Calculated properties

Q: What does DFT-LDA give for orthorhombic Sn4SSeTe2 (Cmmm) (at 4 GPa)?
A: The computed band gap is 0.00 eV.

Task: estimate the PET-OMAD-S (machine-learned potential) result for BeMg6Te7 (R3).
Answer: volume 31.4 Å³/atom

Q: What does rSCAN give for rhombohedral selenium (R-3) (at 1.5 GPa)?
A: The mean electron effective mass is 0.38 m_e.

Task: estimate the r²SCAN result for tetragonal NaLaZr2O6 (P4/mmm) (on the lattice of NaLaPb2O6).
Answer: computed band gap 3.54 eV

Task: estimate the r²SCAN result for monoclinic Cd2SnZn2Te5 (Cm) (remark: doubtful: this method may have relaxed the cell to another structure than the given one).
Answer: volume 33.6 Å³/atom

Task: estimate the MACE-MPA-0 (machine-learned potential) result for rhombohedral YAgO3 (R-3c) (remark: without LO-TO splitting).
Answer: highest zone-center phonon frequency 528 cm-1

Task: estimate the BLYP result for MnRh2Al4 (P4/mmm).
Answer: net magnetic moment 0.00 μB/atom

Task: estimate the r²SCAN+D3(BJ) result for orthorhombic hafnium pentatelluride (Cmcm) (-4.5% uniaxial strain along [100]).
Answer: energy relative to the unstrained cell 17.05 meV/atom and uniaxial stress, positive in tension -4.111 GPa

Task: estimate the GFN1-xTB (tight binding) result for gamma-copper(I) bromide (F-43m).
Answer: Poisson's ratio (Hill average) 0.393, longitudinal speed of sound in a polycrystal 3.704 km/s, transverse speed of sound in a polycrystal 1.553 km/s and elastic Debye temperature 180.0 K
When CuBr (F-43m) is measured, the longitudinal speed of sound is 3.33 km/s (single crystal, low temperature, resonant Brillouin scattering) and the Debye temperature is 207 K (300 K).

Q: What does r²SCAN give for tetragonal Co2PdGeSi2 (P4/mmm) (at 3 GPa)?
A: The density of states within about 0.2 eV of the Fermi level is 0.354 states/eV per atom, the spin polarisation near the Fermi level is -11.05 % and the largest spin moment on one atom is 0.757 μB.

Task: estimate the GGA-PBEsol result for rhombohedral AuCuO2 (R-3m).
Answer: formation energy -0.03 eV/atom

Q: What does DFT-LDA give for C2N2Te3 (Pnma)?
A: The computed band gap is 1.34 eV.

Q: What does rev-vdW-DF2 give for monoclinic Sn4S2OSe3Te2 (Pm) (+2.4% biaxial strain in the (001) plane)?
A: The density of states within about 0.4 eV of the Fermi level is 0.292 states/eV per atom, the energy relative to the unstrained cell is 8.992 meV/atom and the mean in-plane stress, positive in tension is 2.245 GPa.

Task: estimate the r²SCAN result for Pt4NiAg (P4/mmm) (spins ferromagnetic).
Answer: volume 14.9 Å³/atom

Task: estimate the r²SCAN result for Ti2CoPtSi2 (R3m).
Answer: density 7.107 g/cm³, mean distance to the nearest neighbour 2.403 Å, lattice constant a 4.007 Å, lattice constant c 20.46 Å and mean distance from the Pt site to its 7 nearest neighbours 2.511 Å

Q: What does SevenNet-l3i5 (machine-learned potential) give for orthorhombic CoAl2SO8 (Cmmm)?
A: The lowest optical phonon at the zone centre (negative if imaginary) is -175.4 cm⁻¹.

Task: estimate the r²SCAN result for CoPtF6 (P-31c).
Answer: lattice constant a 4.885 Å, lattice constant c 9.178 Å, density 6.444 g/cm³ and mean distance to the nearest neighbour 1.964 Å
Experiment gives CoPtF6 (LiSbF6 type, R-3) a density of 6.09 g/cm³ (powder).

Q: What does HSEsol give for tetragonal V3MoC4 (P4/mmm)?
A: The elastic constant C44 is 219.4 GPa, the Poisson's ratio (Hill average) is 0.216, the longitudinal speed of sound in a polycrystal is 10.17 km/s, the transverse speed of sound in a polycrystal is 6.116 km/s and the elastic Debye temperature is 970.5 K.

Q: What does r²SCAN+D3(BJ) give for monoclinic SrPbBi4O8 (Cm)?
A: The density is 8.410 g/cm³, the mean distance to the nearest neighbour is 2.132 Å, the lattice constant a is 19.43 Å, the lattice constant b is 4.337 Å, the lattice constant c is 5.904 Å and the β of the conventional cell is 92.22 °.

Q: What does GGA-PBEsol give for triclinic Pt2S3Te (P-1) (at 2 GPa)?
A: The lattice constant a is 5.994 Å, the lattice constant b is 6.144 Å, the lattice constant c is 7.348 Å, the density is 9.035 g/cm³, the mean distance to the nearest neighbour is 2.422 Å and the shortest distance from Pt to its first shell of neighbours is 2.376 Å.

Q: What does r²SCAN+SOC give for orthorhombic Hf2ZnAl (Pmmm)?
A: The volume is 18.1 Å³/atom.

Task: estimate the r²SCAN result for Ti2MoCo6Al3 (P4/mmm) (remark: doubtful: it includes the strain energy of another functional's geometry).
Answer: formation energy -0.38 eV/atom

Task: estimate the MACE-MPA-0 (machine-learned potential) result for cubic RuH3 (Pm-3m) (on the lattice of FeH3).
Answer: longitudinal speed of sound in a polycrystal 9.034 km/s, transverse speed of sound in a polycrystal 4.447 km/s and elastic Debye temperature 899.1 K

Task: estimate the PET-MAD-S 1.6 (machine-learned potential) result for cubic Cd3PbS4 (Pm-3m).
Answer: bulk modulus 66 GPa